Q: What does DFT (r2SCAN) give for orthorhombic ordered Mg0.875Cd0.0625Zn0.0625O (Pmmm)?
A: The per-atom electron population of the occupied Cd(4d) states is 9.9, the normalized first moment of the occupied Cd 4d projected density of states about the VBM is -7.40 eV, the per-atom electron population of the occupied Zn(3d) states is 9.9, the normalized first moment of the occupied Zn 3d projected density of states about the VBM is -5.21 eV, the per-atom electron population of the occupied O(2p) states is 5.5 and the normalized first moment of the occupied O 2p projected density of states about the VBM is -3.29 eV.

Task: estimate the r2SCAN+rVV10 result for Cd4Te3Se (Pmm2).
Answer: per-atom electron population of the occupied Cd(4d) states 10, normalized first moment of the occupied Cd 4d projected density of states about the VBM -8.29 eV, per-atom electron population of the occupied Te(5s) states 1.9, normalized first moment of the occupied Te 5s projected density of states about the VBM -10.76 eV, per-atom electron population of the occupied Te(5p) states 5.1 and normalized first moment of the occupied Te 5p projected density of states about the VBM -1.96 eV

Q: What does DFT (r2SCAN) give for tetragonal La2Co4GaGe3 (P-4m2)?
A: The per-atom electron population of the occupied Ga(4s) states is 1.2, the gallium 4s band centre (filled states only, Fermi level at zero) is -6.41 eV, the per-atom electron population of the occupied Ga(4p) states is 2.2, the gallium 4p band centre (filled states only, Fermi level at zero) is -3.25 eV, the per-atom electron population of the occupied Ge(4s) states is 1.4 and the germanium 4s band centre (filled states only, Fermi level at zero) is -8.90 eV.

Task: estimate the r2SCAN+rVV10 result for K2CaCdAs2 (P-4m2).
Answer: per-atom electron population of the occupied K(3p) states 6.0, normalized first moment of the occupied K 3p projected density of states about the VBM -14.23 eV, per-atom electron population of the occupied Cd(4d) states 10, normalized first moment of the occupied Cd 4d projected density of states about the VBM -8.08 eV, per-atom electron population of the occupied As(4s) states 1.8 and normalized first moment of the occupied As 4s projected density of states about the VBM -9.28 eV

Task: estimate the DFT (r2SCAN) result for Sm3NiAlS7 (P63).
Answer: per-atom electron population of the occupied Sm(5d) states 1.8, per-atom electron population of the occupied Ni(3d) states 8.5, normalized first moment of the occupied Ni 3d projected density of states about the VBM -2.20 eV, per-atom electron population of the occupied Al(3p) states 1.6, per-atom electron population of the occupied S(3p) states 4.8 and normalized first moment of the occupied S 3p projected density of states about the VBM -2.39 eV

Task: estimate the DFT (r2SCAN) result for half-Heusler NbIrSn.
Answer: per-atom electron population of the occupied Nb(4d) states 4.1, normalized first moment of the occupied Nb 4d projected density of states about the VBM -2.04 eV, per-atom electron population of the occupied Ir(5d) states 8.0, normalized first moment of the occupied Ir 5d projected density of states about the VBM -2.92 eV, per-atom electron population of the occupied Sn(5s) states 1.3 and normalized first moment of the occupied Sn 5s projected density of states about the VBM -7.72 eV

Task: estimate the DFT (r2SCAN) result for hexagonal ordered Ta2Ge0.5Si0.5C (P-6m2).
Answer: per-atom electron population of the occupied Si(3p) states 2.9, silicon 3p band centre (filled states only, Fermi level at zero) -3.56 eV, per-atom electron population of the occupied C(2p) states 3.3 and carbon 2p band centre (filled states only, Fermi level at zero) -5.19 eV

Task: estimate the DFT (r2SCAN) result for cubic Li4Be3(PO4)3Cl (P-43n).
Answer: per-atom electron population of the occupied P(3p) states 1.1, normalized first moment of the occupied P 3p projected density of states about the VBM -4.92 eV, per-atom electron population of the occupied O(2p) states 5.1, normalized first moment of the occupied O 2p projected density of states about the VBM -2.51 eV, per-atom electron population of the occupied Cl(3p) states 5.7 and normalized first moment of the occupied Cl 3p projected density of states about the VBM -0.37 eV

Q: What does r2SCAN+rVV10 give for Pa2IBr8 (C2/m)?
A: The per-atom electron population of the occupied Pa(6d) states is 2.5, the per-atom electron population of the occupied Pa(5f) states is 1.7, the normalized first moment of the occupied Pa 5f projected density of states about the VBM is -2.03 eV, the per-atom electron population of the occupied I(5p) states is 5.1, the normalized first moment of the occupied I 5p projected density of states about the VBM is -2.79 eV and the per-atom electron population of the occupied Br(4p) states is 5.1.

Q: What does DFT (r2SCAN) give for trigonal Ac3Cu2AlO9 (P-3m1)?
A: The per-atom electron population of the occupied Cu(3d) states is 8.9, the normalized first moment of the occupied Cu 3d projected density of states about the VBM is -3.48 eV, the per-atom electron population of the occupied Al(3p) states is 0.6, the normalized first moment of the occupied Al 3p projected density of states about the VBM is -3.89 eV, the per-atom electron population of the occupied Ac(6d) states is 1.0 and the normalized first moment of the occupied Ac 6d projected density of states about the VBM is -2.70 eV.

Q: What does r2SCAN+rVV10 give for C12H11ClN4O (P-1)?
A: The per-atom electron population of the occupied C(2p) states is 2.6, the normalized first moment of the occupied C 2p projected density of states about the VBM is -5.00 eV, the per-atom electron population of the occupied H(1s) states is 0.6, the normalized first moment of the occupied H 1s projected density of states about the VBM is -5.95 eV, the per-atom electron population of the occupied O(2p) states is 4.6 and the normalized first moment of the occupied O 2p projected density of states about the VBM is -3.32 eV.

Task: estimate the DFT (r2SCAN) result for RbCmO2 (R-3m).
Answer: per-atom electron population of the occupied O(2p) states 5.0 and normalized first moment of the occupied O 2p projected density of states about the VBM -2.51 eV

Q: What does DFT (r2SCAN) give for YHfNi2Al4 (Amm2)?
A: The per-atom electron population of the occupied Al(3p) states is 2.3 and the aluminum 3p band centre (filled states only, Fermi level at zero) is -3.17 eV.

Task: estimate the DFT (r2SCAN) result for monoclinic Ag2ZnAl (Cm).
Answer: per-atom electron population of the occupied Ag(4d) states 9.8, silver 4d band centre (filled states only, Fermi level at zero) -5.59 eV, per-atom electron population of the occupied Zn(3d) states 10, zinc 3d band centre (filled states only, Fermi level at zero) -7.90 eV, per-atom electron population of the occupied Al(3p) states 2.8 and aluminum 3p band centre (filled states only, Fermi level at zero) -3.88 eV

Q: What does DFT (r2SCAN) give for trigonal VMnCAs (P-3m1)?
A: The per-atom electron population of the occupied V(3d) states is 3.9, the vanadium 3d band centre (filled states only, Fermi level at zero) is -2.78 eV, the per-atom electron population of the occupied Mn(3d) states is 5.6, the manganese 3d band centre (filled states only, Fermi level at zero) is -3.08 eV, the per-atom electron population of the occupied C(2p) states is 3.4 and the carbon 2p band centre (filled states only, Fermi level at zero) is -4.44 eV.

Q: What does r2SCAN+U give for tetragonal Tl2CuCdF6 (I4/mmm)?
A: The per-atom electron population of the occupied Cd(4d) states is 9.9, the normalized first moment of the occupied Cd 4d projected density of states about the VBM is -5.99 eV, the per-atom electron population of the occupied F(2p) states is 5.7 and the normalized first moment of the occupied F 2p projected density of states about the VBM is -2.85 eV.

Q: What does r2SCAN+rVV10 give for C10H9Cl2HgN3 (P-1)?
A: The per-atom electron population of the occupied H(1s) states is 0.7, the normalized first moment of the occupied H 1s projected density of states about the VBM is -6.34 eV, the per-atom electron population of the occupied Cl(3p) states is 5.6 and the normalized first moment of the occupied Cl 3p projected density of states about the VBM is -2.00 eV.

Task: estimate the DFT (r2SCAN) result for orthorhombic SrNi2Cu3 (Cmcm).
Answer: per-atom electron population of the occupied Ni(3d) states 9.0, nickel 3d band centre (filled states only, Fermi level at zero) -1.51 eV, per-atom electron population of the occupied Cu(3d) states 9.8 and copper 3d band centre (filled states only, Fermi level at zero) -2.95 eV

Q: What does r2SCAN+rVV10 give for tetragonal CaLa2SnN (P4/mmm)?
A: The per-atom electron population of the occupied La(5d) states is 2.0, the lanthanum 5d band centre (filled states only, Fermi level at zero) is -2.36 eV, the per-atom electron population of the occupied La(4f) states is 0.2, the lanthanum 4f band centre (filled states only, Fermi level at zero) is -2.27 eV, the per-atom electron population of the occupied Sn(5s) states is 1.4 and the tin 5s band centre (filled states only, Fermi level at zero) is -7.38 eV.

Q: What does DFT (r2SCAN) give for orthorhombic YNi2Ge (Pnma)?
A: The per-atom electron population of the occupied Ge(4p) states is 3.2 and the germanium 4p band centre (filled states only, Fermi level at zero) is -3.70 eV.

Q: What does DFT (r2SCAN) give for orthorhombic LaAgZn3 (Cmcm)?
A: The per-atom electron population of the occupied Zn(3d) states is 10 and the zinc 3d band centre (filled states only, Fermi level at zero) is -7.29 eV.

Task: estimate the DFT (r2SCAN) result for hexagonal BaLa5In3 (P-62m).
Answer: per-atom electron population of the occupied Ba(5p) states 5.8, barium 5p band centre (filled states only, Fermi level at zero) -14.21 eV, per-atom electron population of the occupied La(5d) states 2.2, lanthanum 5d band centre (filled states only, Fermi level at zero) -1.21 eV, per-atom electron population of the occupied La(4f) states 0.1 and lanthanum 4f band centre (filled states only, Fermi level at zero) -0.75 eV

Task: estimate the r2SCAN+U result for orthorhombic CuMnPu2O8 (Cmmm).
Answer: per-atom electron population of the occupied Cu(3d) states 9.1, normalized first moment of the occupied Cu 3d projected density of states about the VBM -2.42 eV, per-atom electron population of the occupied Mn(3d) states 4.8, normalized first moment of the occupied Mn 3d projected density of states about the VBM -4.49 eV, per-atom electron population of the occupied Pu(6d) states 1.4 and normalized first moment of the occupied Pu 6d projected density of states about the VBM -4.00 eV

Task: estimate the r2SCAN+rVV10 result for monoclinic K2Hg2HfI6 (C2/m).
Answer: per-atom electron population of the occupied K(3p) states 6.0, normalized first moment of the occupied K 3p projected density of states about the VBM -13.85 eV, per-atom electron population of the occupied Hg(5d) states 10, normalized first moment of the occupied Hg 5d projected density of states about the VBM -4.92 eV, per-atom electron population of the occupied Hf(5d) states 2.6 and per-atom electron population of the occupied I(5p) states 5.4